Computed values

r²SCAN+rVV10 predicts that a ferroelectric o-phase (Pca21) Hf$_{0.5}$Zr$_{0.5}$O$_2$ (001) layer between two grounded O-terminated IrO$_2$ (100) contacts (8 cation planes thick, ordered alloy, rutile IrO2 strained to fit the film, abrupt single-domain model, polarization counted from cubic fluorite, with 1/2 O removed for each outermost cation at its top interface, polarized toward the top interface, at the interface that the polarization points toward) (remark: not checked against measurements; an electrode reconstructed; the film became distorted at an interface; the film reconstructed here) has an interfacial separation (outermost film cations to first electrode plane) of 1.17 angstrom, an out-of-plane buckling of the electrode's atomic layer adjacent to the film of 0.84 angstrom, an electrode Bader charge (half nearest the interface) of -5.89 e/nm², an average Bader charge of the film's outermost O atoms of -1.17 e and a maximum protrusion of film oxygen beyond the film's outermost cations of 0.96 angstrom. r²SCAN+rVV10 predicts that a polar Pca2_1 HfO$_2$(001) slab between the (110) faces of two molybdenum electrodes shorted together (8 cation planes thick, bcc Mo strained to fit the film, abrupt single-domain model, polarization counted from cubic fluorite, with 1/2 O added for each outermost cation at its top interface, polarized toward the top interface, at the interface that the polarization points toward) (remark: not checked against measurements) has an interfacial separation (outermost film cations to first electrode plane) of 2.77 angstrom, an out-of-plane buckling of the electrode's atomic layer adjacent to the film of 0.28 angstrom, an electrode Bader charge (half nearest the interface) of 3.41 e/nm², an average Bader charge of the film's outermost O atoms of -1.26 e and a maximum protrusion of film oxygen beyond the film's outermost cations of 1.10 angstrom. r²SCAN+rVV10 gives polar o-phase (Pca21) Hf$_{0.5}$Zr$_{0.5}$O$_2$(001) with RuAl(110) top and bottom contacts shorted together (8 cation planes thick, ordered alloy, CsCl-type RuAl strained to fit the film, abrupt single-domain model, polarization counted from cubic fluorite, with 1 O added for each outermost cation at its top interface, polarized away from the top interface, at the interface that the polarization points toward) (remark: not checked against measurements; an electrode reconstructed; the film reconstructed here) an interfacial separation (outermost film cations to first electrode plane) of 2.43 angstrom, an out-of-plane buckling of the electrode's atomic layer adjacent to the film of 0.51 angstrom, an electrode Bader charge (half nearest the interface) of -0.16 e/nm², an average Bader charge of the film's outermost O atoms of -1.37 e and a maximum protrusion of film oxygen beyond the film's outermost cations of 0.94 angstrom. r²SCAN+rVV10 gives a shorted capacitor of wurtzite Al0.67Sc0.33N (0001) between Pt(111) electrodes (8 cation planes thick, ordered alloy with zigzag chains of the rarer cation, fcc Pt strained to fit the film, single domain, with 1/3 O added for each outermost cation at its top interface, polarized away from the top interface, at the interface that the polarization points away from) (remark: not checked against measurements; an interface reacted) an interfacial separation (outermost film cations to first electrode plane) of 2.86 angstrom, an out-of-plane buckling of the electrode's atomic layer adjacent to the film of 0.15 angstrom, an electrode Bader charge (half nearest the interface) of 0.45 e/nm², an average Bader charge of the film's outermost N atoms of -1.27 e, an average Bader charge of the film's outermost O atoms of -1.61 e and a maximum protrusion of film nitrogen beyond the film's outermost cations of 1.84 angstrom. r²SCAN+rVV10 predicts that a shorted capacitor of polar (Pca21) Hf0.5Zr0.5O2 (001) between O-ended RuO2(100) electrodes (8 cation planes thick, ordered alloy, rutile RuO2 strained to fit the film, abrupt single-domain model, polarization counted from cubic fluorite, with 1/2 O removed and 1/2 N added for each outermost cation at its top interface, polarized toward the top interface, at the interface that the polarization points toward) (remark: not checked against measurements; an electrode reconstructed; the film became distorted at an interface; the film reconstructed here) has an interfacial separation (outermost film cations to first electrode plane) of 1.39 angstrom, an out-of-plane buckling of the electrode's atomic layer adjacent to the film of 0.94 angstrom, an electrode Bader charge (half nearest the interface) of -3.33 e/nm², an average Bader charge of the film's outermost N atoms of -0.68 e, an average Bader charge of the film's outermost O atoms of -1.18 e and a maximum protrusion of film nitrogen beyond the film's outermost cations of 1.63 angstrom. r²SCAN+rVV10 predicts that a shorted capacitor of polar (Pca21) Hf0.5Zr0.5O2 (001) between Ti-ended TiN(111) electrodes (8 cation planes thick, ordered alloy, rock-salt TiN strained to fit the film, single domain, polarization counted from cubic fluorite, with Si in place of all the outermost cations at its top interface, polarized away from the top interface, at the interface that the polarization points away from) (remark: not checked against measurements; an interface reacted; the film became distorted at an interface; the film reconstructed here) has an interfacial separation (outermost film cations to first electrode plane) of 2.56 angstrom, an out-of-plane buckling of the electrode's atomic layer adjacent to the film of 0.22 angstrom, an electrode Bader charge (half nearest the interface) of 7.88 e/nm², an average Bader charge of the film's outermost O atoms of -1.50 e and a maximum protrusion of film oxygen beyond the film's outermost cations of 1.52 angstrom.